When HfTiO4 (I-4m2) (+1.5% shear strain between [110] and [001]) is calculated with PBEsol (remark: doubtful: the cells may differ in a second way, such as a distortion that only some of them made, so their differences needn't come from the stated change), the computed bandgap is 2.51 eV. In experiments on HfTiO4 (orthorhombic, Pbcn), the optical gap is 3.42 eV (film, as deposited, indirect allowed transition, XPS Hf:Ti 0.48:0.52, optical absorption). When AgCuCl$_{2}$ (No. 156) (+1.2% (0001) biaxial strain) is calculated with HSE06, the computed bandgap is 2.07 eV. When Pb$_{2}$SnTiO$_{6}$ (No. 160) (+1.6% [0001] uniaxial strain) is calculated with LDA, the computed bandgap is 2.43 eV. We ran PBEsol0 on Al$_{3}$PAsSb (No. 44) (using the Ga$_{3}$PAsSb cell parameters) and found that its computed bandgap is 2.35 eV. We ran GW (G0W0@PBE) on Al$_{2}$SeS (No. 156) and found that its computed bandgap is 2.22 eV. We ran optB88-vdW on ZrO$_{2}$ (zirconia) (No. 137) and found that its computed bandgap is 3.91 eV. Experiment gives it a band gap of 5.8 eV (tetragonal). We ran LDA (VWN) on PbSiP$_{2}$ (No. 156) (-0.8% (0001) biaxial strain) and found that its computed bandgap is 0.00 eV. We ran HSE06@PBE on Sn$_{3}$SiGe$_{5}$C$_{9}$ (No. 157) and found that its computed bandgap is 1.98 eV. We ran HSE06 on YSc$_{2}$InN$_{4}$ (No. 166) (-3.6% [0001] uniaxial strain, lateral dimensions fixed) and found that its computed bandgap is 1.72 eV. We ran PBEsol0 on SnGeS$_{2}$ (No. 31) (2 GPa) and found that its computed bandgap is 1.89 eV. When In$_{4}$AlNP$_{4}$ (No. 160) is calculated with PBEsol, the computed bandgap is 0.00 eV. We ran r2SCAN on Ba$_{2}$SrTi$_{3}$O$_{9}$ (No. 8) (-1% (001) biaxial strain) and found that its computed bandgap is 2.42 eV.